Simulation summary

Formula; Case; Functional; Remark; Classical electron trapping barrier from configuration-coordinate potential energy curves, defect charge 0 before capture [eV]
baddeleyite-type hafnium(IV) oxide; vanadium-for-Hf substitution, M_tot = 1 μ_B at q = 0, M_tot = 2 μ_B at q = -1; HISS; "from an extrapolated curve; such barriers missed their lab check, and real ones can be far lower"; 1.36